Computed values

Crystal  Space group  Method  Remark  Excess enthalpy over a mechanical mixture of I4/mmm Fe5Ir4 and I4/mmm Cr5Ir4 [meV/atom]
CrFe4Ir4  I4/mmm  GGA-PBEsol  doubtful: the cell and its end members may not have kept one structure  -33.31
Cr3Fe2Ir4  Immm  r²SCAN  not the ground state; doubtful: the cell and its end members may not have kept one structure  -127.9